According to r²SCAN, AgCuSe2 (C2/m, no. 12) has an average Ag Bader charge of 0.37 e, an average Cu Bader charge of 0.52 e and an average Se Bader charge of -0.44 e.

According to r2SCAN+rVV10, C24H20AlCl4P (I-4, no. 82) has a ΔE(VB1–VB2) of 0.00 eV.